DFT results

crystal & space group & case & method & remark & result \\
\hline
rhombohedral MgSc2Se & R-3m & (11-20) face, 7.2 Å film & DFT-r2SCAN & - & mean nearest-neighbor separation 2.717 Å; slab thickness d between the centres of the outermost atoms 6.073 Å; shortest nearest-neighbor distance 2.623 Å \\
rhombohedral Au9In3BiSb2 & R3 & - & DFT-PBEsol & - & heat of formation -0.06 eV/atom \\
Ga4Al2AsSb5 & P1 & neutral Ga vacancy (site 2 of 4), 36-atom cell, from the pure elements & DFT-HSE06 & doubtful: it includes the strain energy of another functional's geometry & ΔEf 3.36 eV \\
Cd3Hg2Zn3S8 & P3m1 & - & DFT-PBEsol & - & calculated width of the largest electronic gap close to EF 0.557 eV; calculated electronic gap between occupied and empty levels 0.557 eV \\
monoclinic InGa3Se3S & Pm & - & rVV10 & - & bulk elastic modulus 30 GPa \\
tetragonal MgSc2Ru4Al & P4/mmm & neutral vacant Ru site, 32-atom cell & MS1 & - & density of states N(E) averaged over approximately EF ± 0.4 eV 0.930 states/eV per atom \\
tetragonal MoCr4 & I4/m & - & r²SCAN+rVV10 & - & heat of formation 0.26 eV/atom \\
monoclinic Ti4Nb3 & P21/m & - & HSEsol & - & density of states N(E) averaged over approximately EF ± 0.4 eV 1.101 states/eV per atom \\
rhombohedral BaSr2La4O9 & R3 & - & MACE-MPA-0 (machine-learned potential) & - & stiffness matrix element C44 11.87 GPa; maximum zone-centre vibrational frequency of the computational cell 582.5 cm-1; ΔH_mix relative to Ba3La4O9 (R3) and Sr3La4O9 (R3) -0.232 meV atom⁻¹; ν_VRH 0.381; longitudinal sound velocity vl (polycrystalline) 4.560 km s⁻¹; S-wave velocity of the polycrystalline material 2.002 km s⁻¹ \\
hexagonal Ca2VIr3 & P63/mmc & Mo dopant on a vanadium site, 1 in 6 & PET-OMat-S (machine-learned potential) & - & substitutional energy 0.49 eV \\
hexagonal LaPtAs & P63/mmc & Al dopant on a Pt site, 1 in 8 & MS-PBEl & doubtful: it includes the strain energy of another functional's geometry & substitutional energy 1.91 eV \\
monoclinic MnSn2O2Cl2 & C2/m & - & DFT-r2SCAN & not the ground state & magnetic moment per atom 0.71 μB/atom \\
tetragonal MgCuP & P4/nmm & (001) face, 18.3 Å film & sX-LDA & - & electron affinity 3.17 eV \\
RhAsS & Pca21 & (010) surface, 5.8 Å film & PBEsol+DMFT & - & largest lasting magnetic moment of any d shell in the paramagnetic regime 0.000 μ_B; highest instantaneous on-site magnetic moment of the d electrons 1.187 μ_B \\
tetragonal HfCrN & P4/nmm & Ni dopant on a Cr site, 1 in 8 & PBEsol+DMFT & - & largest lasting magnetic moment of any d shell in the paramagnetic regime 0.779 μ_B; highest instantaneous on-site magnetic moment of the d electrons 2.272 μ_B \\
rhombohedral Cu7In6 & R-3m & - & DFT-PBEsol & - & heat of formation 0.04 eV/atom \\
TaW4Mo3 & Pmmm & neutral W vacancy (next to 4 Mo and 4 Ta), 32-atom cell & SOGGA & - & density of states N(E) averaged over approximately EF ± 0.4 eV 0.523 states/eV per atom \\
Sr3Au4Al2 & C2/m & - & DFT-HSE06 & - & density of states N(E) averaged over approximately EF ± 0.4 eV 0.447 states/eV per atom \\
orthorhombic Ti6NbBi & Amm2 & Pb dopant on a Bi site, 1 in 4 & r²SCAN+SOC & - & density of states N(E) averaged over approximately EF ± 0.4 eV 1.130 states/eV per atom \\
orthorhombic BaPtNiAl5 & Imm2 & (100) face, 4.1 Å film & mBEEF & - & calculated energy gap 0.00 eV \\
monoclinic Ag2Cu3Al & P2/m & - & DFT-r2SCAN & - & heat of formation -0.02 eV/atom \\
RbFe2Te3 & Cmcm & - & DFT-PBEsol & - & density of states N(E) averaged over approximately EF ± 0.4 eV 0.801 states/eV per atom; largest local spin magnetic moment μ_spin 2.226 μ_B \\
AlB2-type TiB2 & - & Pb dopant on a Ti site, 12.5% Pb & mBEEF & - & density of states N(E) averaged over approximately EF ± 0.4 eV 0.221 states/eV per atom \\
orthorhombic Ni6AuIn3Sn2 & Pmm2 & Si dopant on a Sn site (site 1 of 2), 1 in 4 & DFT-HSE06 & - & substitutional energy 0.16 eV \\
Na2Nb2Se3S & P3m1 & neutral Se vacancy (site 3 of 3), 32-atom cell & evGW@r²SCAN & - & calculated width of the largest electronic gap close to EF 0.868 eV; calculated electronic gap between occupied and empty levels 0.868 eV \\
cubic ZrCu2Ga & Fm-3m & (110) face, 4.3 Å film & DFT-r2SCAN & - & mean nearest-neighbor separation 2.667 Å; slab thickness d between the centres of the outermost atoms 2.853 Å; shortest nearest-neighbor distance 2.632 Å \\
Ti4SnC2P & P-6m2 & (11-20) surface, 6.3 Å film & DFT-HSE06 & doubtful: it includes the strain energy of another functional's geometry & surface energy 2.37 J m-2 \\
trigonal Ta2Nb2CN & P3m1 & (11-20) face, 9.3 Å film & DFT-HSE06 & - & vacuum work function 3.42 eV \\
rhombohedral OsTlCl6 & R-3m & neutral Cl-on-Os antisite defect, 32-atom cell, from the pure elements & DFT-HSE06 & doubtful: it includes the strain energy of another functional's geometry & ΔEf 7.35 eV \\
tetragonal K2MgGeS4 & I-42m & (100) face, 7.6 Å film & DFT-HSE06 & - & calculated energy gap 4.16 eV \\
Mg6In2N & Fm-3m & (111) surface, 15.3 Å film & DFT-r2SCAN & - & surface energy 0.64 J m-2 \\
YFe6Si6 & P6/mmm & (10-11) surface, 7.4 Å film & r²SCAN+rVV10 & doubtful: it includes the strain energy of another functional's geometry & surface energy 2.12 J m-2 \\